Computed values

Formula & System & Theory & Remark & Minimum Rh–Rh bond length [Å] & Largest bond length d(Rh–Rh) [Å] & Shortest Rh–C_ads bond distance [Å] & Longest Rh–C(ads) bond length [Å] \\
\hline
clean Rh(111) surface & surface Rh atom (bonded to 9 Rh, and to 2 C of the adsorbate; level with the adsorbate-free surface's top heavy atom; one of 3 alike) beside the adsorbed product of the step C5H5* → C5H4* + H* (earlier: Cp is adsorbed alone), surface coverage 1.01 nm⁻² & r²SCAN+rVV10 & the product may have lower forms & 2.60 & 2.78 & 2.07 & 2.37 \\